Li₂AgIn [#216] by PBEsol (remark: without LO-TO splitting) -> highest Γ-point phonon frequency 354 cm-1
ordered Sc₀.₅Al₀.₅N [#156], biaxially strained by -1.2% in the (0001) plane by GW (G0W0@PBE) -> calculated energy band gap 4.3 eV
C15 HfZn₂ by r2SCAN -> ΔHf -0.2 eV per atom
TaHfC₂ [#123] by r2SCAN -> Debye temperature from elastic constants 575.0 K